Simulation summary

| formula | symmetry | system | theory | vacuum work function [eV] |
|---|---|---|---|---|
| Y<sub>5</sub>Au<sub>2</sub> | C2/c | (001) face | r2SCAN | 3.26 |
| TbPtGe<sub>2</sub> | Immm | (103) face | r2SCAN | 4.00 |
| CuPS | Pnma | (011) face | r2SCAN | 5.29 |
| W2B | I4/mcm | (101) surface | r2SCAN | 4.37 |
| Li<sub>2</sub>Pt | P6/mmm | (10-10) face | r2SCAN | 2.70 |
| MnNi<sub>3</sub> | I4/mmm | (116) face | r2SCAN | 4.47 |
| LaFe9Si4 | I4/mcm | (001) surface | r2SCAN | 3.21 |
| ThNi<sub>2</sub>Al | Pmma | (001) face, NM calculation | r2SCAN | 3.71 |
| L10 MnGa | - | (110) face | r2SCAN | 4.44 |
| Ti<sub>3</sub>Zn<sub>2</sub> | I4/mmm | (103) face | r2SCAN | 3.81 |
| SrLaAu<sub>3</sub> | Cmcm | (010) face | r2SCAN | 2.63 |
| V<sub>8</sub>MoTc<sub>2</sub> | C2/m | (40-3) face | r2SCAN | 4.75 |